Calculated properties

Task: estimate the ωB97M-V/SMD//B3LYP-D4 with no outer waters result for the aqueous conversion of [Bi(C2H8N2)2(H2O)4]³⁺ (distorted dodecahedral, singlet, ligand bound by 4 amine N) to [Bi(C2H8N2)2(H2O)3]³⁺ (pentagonal bipyramidal, singlet, ligand bound by 4 amine N) (balanced by liquid water; ligand, in any protonation state: ethylenediamine) (remark: not checked against measurements).
Answer: standard free energy change ΔG° at 25 °C -8.6 kJ mol⁻¹

Q: What does ωB97M-V/SMD//B3LYP-D4 with no outer waters give for the aqueous conversion of [Ni(NH2OH)(OH)(H2O)4]⁺ (octahedral, triplet, ligand bound by 1 amine N, protonated at O on N) to [Ni(NH2O)(H2O)5]⁺ (octahedral, triplet, ligand bound by 1 amine N) (balanced by liquid water; ligand, in any protonation state: hydroxylamine) (remark: not checked against measurements)?
A: The standard free energy change ΔG° at 25 °C is 28.2 kJ mol⁻¹.

Task: estimate the LC-ωPBE-D3(BJ)/SMD//B3LYP-D4 with no outer waters result for the aqueous conversion of [Sc(C2O4)2(H2O)3]⁻ (pentagonal bipyramidal, singlet, ligand bound by 4 carboxyl O) to [Sc(C2O4)2(H2O)4]⁻ (dodecahedral, singlet, ligand bound by 4 carboxyl O) (balanced by liquid water; ligand, in any protonation state: oxalate) (remark: not checked against measurements).
Answer: standard free energy change ΔG° at 25 °C 26.7 kJ mol⁻¹

Task: estimate the r2SCAN-D4/SMD//B3LYP-D4 with no outer waters result for the aqueous conversion of [Zn(CH2N5)2(OH)(H2O)]⁻ (distorted tetrahedral, singlet, ligand bound by 2 ring N) to [Zn(CH2N5)2(OH)(H2O)2]⁻ (trigonal bipyramidal, singlet, ligand bound by 2 ring N) (balanced by liquid water; ligand, in any protonation state: 5-aminotetrazolate) (remark: not checked against measurements).
Answer: standard free energy change ΔG° at 25 °C 5.7 kJ mol⁻¹

Q: What does r2SCAN-D4/SMD//B3LYP-D4 with no outer waters give for the aqueous conversion of [Cd(C2H7NO)2(H2O)2]²⁺ (distorted octahedral, singlet, ligand bound by 2 alcohol OH and 2 amine N, protonated at coordinated alcohol O ×2) to [Cd(C2H7NO)2(H2O)3]²⁺ (octahedral, singlet, ligand bound by 1 alcohol OH and 2 amine N, protonated at alcohol O and coordinated alcohol O) (balanced by liquid water; ligand, in any protonation state: ethanolamine) (remark: not checked against measurements)?
A: The standard free energy change ΔG° at 25 °C is 10.2 kJ mol⁻¹.

Task: estimate the ωB97M-V/SMD//B3LYP-D4 with no outer waters result for the aqueous conversion of [Y(C2H4NO2)(OH)(H2O)5]⁺ (dodecahedral, singlet, ligand bound by 1 amine N and 1 carboxyl O) to [Y(C2H4NO2)(OH)(H2O)4]⁺ (pentagonal bipyramidal, singlet, ligand bound by 1 amine N and 1 carboxyl O) (balanced by liquid water; ligand, in any protonation state: glycinate) (remark: not checked against measurements).
Answer: standard free energy change ΔG° at 25 °C -2.9 kJ mol⁻¹

Task: estimate the ωB97M-V/SMD//B3LYP-D4 with no outer waters result for the aqueous conversion of [B(C2H3O2)2(OH)(H2O)] (tetrahedral, singlet, ligand bound by 2 carboxyl O) to [B(C2H3O2)(C2H4O2)(OH)2] (tetrahedral, singlet, ligand bound by 2 carboxyl O, protonated at carboxyl O) (balanced by liquid water; ligand, in any protonation state: acetate) (remark: not checked against measurements).
Answer: standard free energy change ΔG° at 25 °C -4.6 kJ mol⁻¹

Q: What does PBE0-D3(BJ)/SMD//B3LYP-D4 with no outer waters give for the aqueous conversion of [RuO2(C2H3O2)(OH)(H2O)] (trigonal bipyramidal, triplet, ligand bound by 1 carboxyl O) to [RuO2(C2H3O2)(OH)(H2O)] (trigonal bipyramidal, singlet, ligand bound by 1 carboxyl O) (ligand, in any protonation state: acetate) (remark: not checked against measurements)?
A: The standard free energy change ΔG° at 25 °C is 3.9 kJ mol⁻¹.